Computed values

Compound, Symmetry, experimental value, Theory, Result
Li3MnSiO4(CO3), P21/m, -, r2SCAN+U shifted to the HSE06 gap, refractive index at 589 nm (at 47° from a) 1.68; refractive index at 589 nm (along b) 1.74; refractive index at 589 nm (at 43° from c) 1.79
CaPdF4, I-4m2, -, r2SCAN shifted to the HSE06 gap, refractive index at 589 nm (across c) 1.69; refractive index at 589 nm (along c) 1.55
Ag2NiI4, Fmm2, -, r2SCAN+U+rVV10 shifted to the HSE06 gap, refractive index at 589 nm (along a) 2.41; refractive index at 589 nm (along b) 2.72; refractive index at 589 nm (along c) 2.48
Rb3TlPu2Se6, C2/m, -, r2SCAN+rVV10 shifted to the HSE06 gap, refractive index at 589 nm (at 6° from a) 2.12; refractive index at 589 nm (nearly perpendicular to the ab plane) 2.49; refractive index at 589 nm (along b) 2.62
Na2BeSnF6, P1, -, r2SCAN shifted to the HSE06 gap, refractive index at 589 nm (at 25° from a) 1.52; refractive index at 589 nm (at 53° from c) 1.54; refractive index at 589 nm (at 20° from b) 1.55
DyVO4, I41/amd, -, r2SCAN shifted to the HSE06 gap, refractive index at 589 nm (across c) 2.02; refractive index at 589 nm (along c) 2.20
CaEuH2Cl2, P4mm, -, r2SCAN shifted to the HSE06 gap, refractive index at 589 nm (across c) 2.01; refractive index at 589 nm (along c) 1.95
beta-Al2TiO5, Cmcm, "refractive index = 2.06 (at 589 nm, greatest principal value)", r2SCAN shifted to the HSE06 gap, refractive index at 589 nm (along a) 1.89; refractive index at 589 nm (along b) 1.96; refractive index at 589 nm (along c) 2.00
K3Pr2PmO6, C2/m, -, r2SCAN shifted to the HSE06 gap, refractive index at 589 nm (perpendicular to the ab plane) 1.81; refractive index at 589 nm (along a) 1.91; refractive index at 589 nm (along b) 1.91
Na2CaZnAs2, Pmc21, -, r2SCAN shifted to the HSE06 gap, refractive index at 589 nm (along a) 3.62; refractive index at 589 nm (along b) 3.39; refractive index at 589 nm (along c) 3.47
Cu2SiO3, Cmc21, -, r2SCAN shifted to the HSE06 gap, refractive index at 589 nm (along a) 1.90; refractive index at 589 nm (along b) 2.09; refractive index at 589 nm (along c) 2.07
Na3PmAc2Te6, C2/m, -, r2SCAN+rVV10 shifted to the HSE06 gap, refractive index at 589 nm (at 36° from c) 2.70; refractive index at 589 nm (at 47° from a) 2.88; refractive index at 589 nm (along b) 2.88
CsLuSe2, P63/mmc, -, r2SCAN+rVV10 shifted to the HSE06 gap, refractive index at 589 nm (across c) 2.47; refractive index at 589 nm (along c) 2.40
PbCd3(CO3)4, R32, -, r2SCAN shifted to the HSE06 gap+SOC, refractive index at 589 nm (across c) 1.89; refractive index at 589 nm (along c) 1.69
Ag4MgMo2Te8O24, P1, -, r2SCAN+U shifted to the HSE06 gap, refractive index at 589 nm (at 39° from a) 2.28; refractive index at 589 nm (at 25° from b) 2.34; refractive index at 589 nm (at 43° from c) 2.44
BaSrMgSb2, Cmc21, -, r2SCAN+rVV10 shifted to the HSE06 gap, refractive index at 589 nm (along a) 4.05; refractive index at 589 nm (along b) 3.88; refractive index at 589 nm (along c) 3.64